Calculated properties

1. Ge<sub>2</sub>Pd<sub>2</sub>Sm (I4/mmm): r²SCAN imaginary part of the dielectric constant due to interband transitions at 0.5 eV 39, imaginary part of the dielectric constant due to interband transitions at 0.75 eV 35, imaginary part of the dielectric constant due to interband transitions at 1 eV 24, imaginary part of the dielectric constant due to interband transitions at 1.25 eV 16, imaginary part of the dielectric constant due to interband transitions at 1.5 eV 12, imaginary part of the dielectric constant due to interband transitions at 2 eV 8.4
2. Ga<sub>3</sub>InPt<sub>2</sub> (Pmc2<sub>1</sub>): r²SCAN imaginary part of the dielectric constant due to interband transitions at 0.5 eV 98, imaginary part of the dielectric constant due to interband transitions at 0.75 eV 62, imaginary part of the dielectric constant due to interband transitions at 1 eV 36, imaginary part of the dielectric constant due to interband transitions at 1.25 eV 25, imaginary part of the dielectric constant due to interband transitions at 1.5 eV 23, imaginary part of the dielectric constant due to interband transitions at 2 eV 17
3. AsGeHf<sub>2</sub> (R-3m): r²SCAN imaginary part of the dielectric constant due to interband transitions at 3 eV 16, imaginary part of the dielectric constant due to interband transitions at 5 eV 14
4. Co<sub>2</sub>PtSi<sub>4</sub> (R-3m): r²SCAN imaginary part of the dielectric constant due to interband transitions at 0.5 eV 35, imaginary part of the dielectric constant due to interband transitions at 0.75 eV 20, imaginary part of the dielectric constant due to interband transitions at 1 eV 15, imaginary part of the dielectric constant due to interband transitions at 1.25 eV 18, imaginary part of the dielectric constant due to interband transitions at 1.5 eV 19, imaginary part of the dielectric constant due to interband transitions at 2 eV 14
5. AlGeW (Fdd2): r²SCAN imaginary part of the dielectric constant due to interband transitions at 3 eV 15, imaginary part of the dielectric constant due to interband transitions at 5 eV 20
6. AgF<sub>6</sub>Po (Fm-3m): r²SCAN imaginary part of the dielectric constant due to interband transitions at 0.5 eV 2.0, imaginary part of the dielectric constant due to interband transitions at 0.75 eV 8.3, imaginary part of the dielectric constant due to interband transitions at 1 eV 11, imaginary part of the dielectric constant due to interband transitions at 1.25 eV 1.5, imaginary part of the dielectric constant due to interband transitions at 1.5 eV 0.02, imaginary part of the dielectric constant due to interband transitions at 2 eV 0.12
7. Mg6In3Al (P-3m1): r²SCAN imaginary part of the dielectric constant due to interband transitions at 0.5 eV 92, imaginary part of the dielectric constant due to interband transitions at 0.75 eV 47, imaginary part of the dielectric constant due to interband transitions at 1 eV 60, imaginary part of the dielectric constant due to interband transitions at 1.25 eV 45, imaginary part of the dielectric constant due to interband transitions at 1.5 eV 28, imaginary part of the dielectric constant due to interband transitions at 2 eV 13
8. CaMgAg (C2/m): r²SCAN imaginary part of the dielectric constant due to interband transitions at 0.5 eV 89, imaginary part of the dielectric constant due to interband transitions at 0.75 eV 44, imaginary part of the dielectric constant due to interband transitions at 1 eV 29, imaginary part of the dielectric constant due to interband transitions at 1.25 eV 25, imaginary part of the dielectric constant due to interband transitions at 1.5 eV 15, imaginary part of the dielectric constant due to interband transitions at 2 eV 8.0
9. Cu<sub>2</sub>Sr<sub>3</sub>Zn<sub>9</sub> (Immm): r²SCAN imaginary part of the dielectric constant due to interband transitions at 3 eV 7.8, imaginary part of the dielectric constant due to interband transitions at 5 eV 4.2
10. AuCu<sub>2</sub>Ti<sub>2</sub> (P4/mbm): r²SCAN imaginary part of the dielectric constant due to interband transitions at 0.5 eV 37, imaginary part of the dielectric constant due to interband transitions at 0.75 eV 24, imaginary part of the dielectric constant due to interband transitions at 1 eV 24, imaginary part of the dielectric constant due to interband transitions at 1.25 eV 28, imaginary part of the dielectric constant due to interband transitions at 1.5 eV 27, imaginary part of the dielectric constant due to interband transitions at 2 eV 25
11. Al<sub>3</sub>Zn<sub>5</sub> (R-3m): r²SCAN imaginary part of the dielectric constant due to interband transitions at 3 eV 12, imaginary part of the dielectric constant due to interband transitions at 5 eV 1.6
12. CrGa<sub>4</sub> (Im-3m): r²SCAN imaginary part of the dielectric constant due to interband transitions at 0.5 eV 20, imaginary part of the dielectric constant due to interband transitions at 0.75 eV 15, imaginary part of the dielectric constant due to interband transitions at 1 eV 13, imaginary part of the dielectric constant due to interband transitions at 1.25 eV 12, imaginary part of the dielectric constant due to interband transitions at 1.5 eV 12, imaginary part of the dielectric constant due to interband transitions at 2 eV 16
13. PuAs (plutonium monoarsenide) (Fm-3m): r²SCAN+rVV10 imaginary part of the dielectric constant due to interband transitions at 0.5 eV 25, imaginary part of the dielectric constant due to interband transitions at 0.75 eV 21, imaginary part of the dielectric constant due to interband transitions at 1 eV 14, imaginary part of the dielectric constant due to interband transitions at 1.25 eV 11, imaginary part of the dielectric constant due to interband transitions at 1.5 eV 11, imaginary part of the dielectric constant due to interband transitions at 2 eV 8.8
14. La3RhNTe (P21/m): r²SCAN+rVV10 imaginary part of the dielectric constant due to interband transitions at 3 eV 10, imaginary part of the dielectric constant due to interband transitions at 5 eV 8.7
15. In<sub>3</sub>Te (Imma): r²SCAN+rVV10 imaginary part of the dielectric constant due to interband transitions at 0.5 eV 78, imaginary part of the dielectric constant due to interband transitions at 0.75 eV 43, imaginary part of the dielectric constant due to interband transitions at 1 eV 39, imaginary part of the dielectric constant due to interband transitions at 1.25 eV 29, imaginary part of the dielectric constant due to interband transitions at 1.5 eV 26, imaginary part of the dielectric constant due to interband transitions at 2 eV 31
16. Co<sub>4</sub>MgY (F-43m): r²SCAN imaginary part of the dielectric constant due to interband transitions at 0.5 eV 57, imaginary part of the dielectric constant due to interband transitions at 0.75 eV 58, imaginary part of the dielectric constant due to interband transitions at 1 eV 53, imaginary part of the dielectric constant due to interband transitions at 1.25 eV 40, imaginary part of the dielectric constant due to interband transitions at 1.5 eV 31, imaginary part of the dielectric constant due to interband transitions at 2 eV 18
17. C<sub>2</sub>GaNb<sub>4</sub>Zn (P-6m2): r²SCAN imaginary part of the dielectric constant due to interband transitions at 3 eV 16, imaginary part of the dielectric constant due to interband transitions at 5 eV 9.6
18. B<sub>5</sub>Gd<sub>2</sub> (P2<sub>1</sub>/c): r²SCAN imaginary part of the dielectric constant due to interband transitions at 0.5 eV 46, imaginary part of the dielectric constant due to interband transitions at 0.75 eV 37, imaginary part of the dielectric constant due to interband transitions at 1 eV 28, imaginary part of the dielectric constant due to interband transitions at 1.25 eV 21, imaginary part of the dielectric constant due to interband transitions at 1.5 eV 17, imaginary part of the dielectric constant due to interband transitions at 2 eV 15
19. HfNi<sub>4</sub>Ti (F-43m): r²SCAN imaginary part of the dielectric constant due to interband transitions at 0.5 eV 66, imaginary part of the dielectric constant due to interband transitions at 0.75 eV 53, imaginary part of the dielectric constant due to interband transitions at 1 eV 59, imaginary part of the dielectric constant due to interband transitions at 1.25 eV 70, imaginary part of the dielectric constant due to interband transitions at 1.5 eV 52, imaginary part of the dielectric constant due to interband transitions at 2 eV 27
20. Rb2Hg2SnI4 (I4/mmm): r²SCAN+rVV10 imaginary part of the dielectric constant due to interband transitions at 0.5 eV 2.6, imaginary part of the dielectric constant due to interband transitions at 0.75 eV 30, imaginary part of the dielectric constant due to interband transitions at 1 eV 6.0, imaginary part of the dielectric constant due to interband transitions at 1.25 eV 2.0, imaginary part of the dielectric constant due to interband transitions at 1.5 eV 0.88, imaginary part of the dielectric constant due to interband transitions at 2 eV 3.3
21. Ca<sub>2</sub>GePd<sub>3</sub>Si<sub>4</sub> (P-4m2): r²SCAN imaginary part of the dielectric constant due to interband transitions at 3 eV 9.7, imaginary part of the dielectric constant due to interband transitions at 5 eV 6.9
22. RhIr (I41/amd): r²SCAN imaginary part of the dielectric constant due to interband transitions at 3 eV 16, imaginary part of the dielectric constant due to interband transitions at 5 eV 4.0
23. CaIr (P63/mmc): r²SCAN imaginary part of the dielectric constant due to interband transitions at 3 eV 6.0, imaginary part of the dielectric constant due to interband transitions at 5 eV 7.8
24. MgPd<sub>2</sub>Zn<sub>2</sub> (P4/mbm): r²SCAN imaginary part of the dielectric constant due to interband transitions at 3 eV 7.8, imaginary part of the dielectric constant due to interband transitions at 5 eV 5.4